compound & symmetry & case & theory & remark & result \\
\hline
1T-HfS2 & P-3m1 & interstitial F & r2SCAN+rVV10 with HSE06 band edges & a lower state may be missing & most positive thermodynamically stable charge state 1 e; lowest stable defect charge state -1 e \\
the reaction CH3CHC(O)CHC* → CH2CHC(O)CHC* + H* on Ru(0001) & - & - & rev-vdW-DF2 & this method missed its lab check & activation energy from the adsorbed reactant 0.42 eV \\
initially bare Si(100), with buckled dimers (p(2×2)), then modified (added HCl: 5.1 per nm²) & - & recoil ejection of SiHCl from the surface, kick along the outward normal to the group SiHCl as a whole, which has 2 Si-Si bonds to the surface and whose Si lies 1.93 Å below the highest atom, 1.18 nm² cell at 0 K, one trajectory after a recoil of 6.046 eV & r2SCAN molecular dynamics & - & normal kinetic energy of SiHCl at 13.68 fs 5.06 eV; normal kinetic energy of SiHCl at 26.87 fs 3.48 eV; normal kinetic energy of SiHCl at 44.47 fs 1.76 eV; normal kinetic energy of SiHCl at 75.27 fs 0.39 eV; normal kinetic energy of SiHCl at 138.68 fs 0.16 eV; normal kinetic energy of SiHCl at 217.17 fs 0.15 eV \\
the reaction SiHI* → SiH* + I* on Mo/Si-terminated tetragonal MoSi2(110) & - & - & rev-vdW-DF2 & not checked against measurements & reaction energy with each species adsorbed separately -0.47 eV \\
Al & Fm-3m, no. 225 & Mo-N pair (Mo on Al's site and interstitial N), supercell size: 108 sites & DFT-r2SCAN & not checked against measurements; the interaction reaches far, so further shells and periodic images may matter; may not be converged with the k-mesh; only an order of magnitude, with no vibrational entropy & log₁₀ K$_{pair}$ at 100 °C (dilute-limit equilibrium ratio of pair concentration to the product of isolated-solute concentrations, all per host atom) 2.6; log₁₀ K$_{pair}$ at 400 °C (dilute-limit equilibrium ratio of pair concentration to the product of isolated-solute concentrations, all per host atom) 1.9 \\
InGaZnO$_4$ (amorphous, quench rate = 270 K/ps) & - & Zn atom (bonded to 4 O; to 5 O without the defect; 2.36 Å from the defect) at an O vacancy (charge +2; the missing O was bonded to 2 In and 2 Zn; nearest metals In at 2.4 Å, Zn at 2.4 Å, In at 2.4 Å, Zn at 2.5 Å and Zn at 3.2 Å) & HSE06 on r2SCAN geometries & such values missed their lab check; a learned potential made the glass & QCC C_Q for Zn-67 20.7 MHz \\
baddeleyite-type HfO$_2$ & - & Rh incorporated on the Hf sublattice (RhHf), charge -1, atom: Hf with 7 O at 2.06 to 2.24 Å, 3.8 Å from the defect & r2SCAN ΔSCF & such values missed their lab check, which had only other elements; the frozen core may make Hf's shifts 10 to 20% too large & Hf 4f binding energy shift with respect to the pristine bulk -0.42 eV; initial-state contribution to the Hf 4f core-level shift relative to the perfect crystal -0.39 eV; final-state relaxation contribution to the Hf 4f BE shift from the perfect-lattice value -0.03 eV \\
gaseous AsF2Br & - & name: bromodifluoroarsine & ωB97X-D3(BJ) & - & distance from central As to ligand F 1.724 Å; r(As-Br) 2.306 Å; angle between the As–Br and As–F bonds 98 °; ∠F–As–F 95 ° \\
bare Mo(110) & - & reaction MoCl5 → MoCl4* + Cl* at a full inhibitor layer of ethanethiol (bound by EtSH → C2H5S* + ½ H2; 5.9 per nm²), 1.54 nm² cell & optB88-vdW//r2SCAN+rVV10 & not checked against measurements; the inhibitors move aside, over an unknown barrier & final-state energy with products adsorbed, relative to reactants at infinite separation -1.45 eV \\
gaseous Ru(dmae)2 & - & name: bis(2-dimethylaminoethoxo)ruthenium & ωB97M-V//ωB97X-D3(BJ) & the singlet is spin-contaminated, so the true gap may differ much; a ground state's spin is unsure & electronic energy of the singlet state with respect to the triplet state 0.09 eV \\
low-density amorphous SiO$_2$ & - & one CO2 molecule & transition-state theory on r2SCAN on r2SCAN+rVV10 geometries & not checked against measurements; the glass is a bond-switching model; may hold only below about 10^4 Pa; uncertain by an order of magnitude or more; a real film may be far more permeable; in some cells what the saddle joins is unconfirmed, or a lower path may be missing, or the top is approximate, as no saddle converged, or one of the path's saddles is unconfirmed, so the barrier may be too low & dilute-gas permeability at 25 °C (log10 of the value in mol/(m s Pa), median of 5 cells) -15.6 \\
isolated neutral Be–Lu atom pair & - & μ < 0 if Lu is δ−, lowest-energy electronic solution found & scalar-relativistic r2SCAN & - & dipole moment at a separation of 1 Å 3.56 D; dipole moment at a separation of 1.1 Å 3.68 D; dipole moment at a separation of 1.2 Å 3.63 D; dipole moment at a separation of 1.3 Å 3.44 D; dipole moment at a separation of 1.4 Å 3.20 D; dipole moment at a separation of 1.5 Å 3.04 D \\
greenockite (CdS) & - & Na incorporated on the Cd sublattice (NaCd) & DD-RSH-CAM & this method missed its lab check & most positive thermodynamically stable charge state 1 e; lowest stable defect charge state -1 e \\
the reaction HI* → H* + I* on N/Ti-terminated TiN(100) & - & - & rev-vdW-DF2 & this method missed its lab check; the saddle is mainly another motion than the bond's breaking & activation energy from the adsorbed reactant 0.03 eV; transition-state energy relative to the gas-phase reactant -0.34 eV \\
HCO* → CH* + O* on Ru/Si-terminated RuSi(110) with the CsCl structure & - & - & RPBE//rev-vdW-DF2 & - & activation energy from the adsorbed reactant 1.26 eV \\
AlCl3 adsorbed on H-terminated Ge(100)-(2×1) with one H per dimer atom & - & coverage 0.78 per nm², intact & r2SCAN+rVV10 & - & Bader net charge on the adsorbed molecule or its fragments -0.04 e; vacuum-level change caused by the adsorbate 0.67 eV \\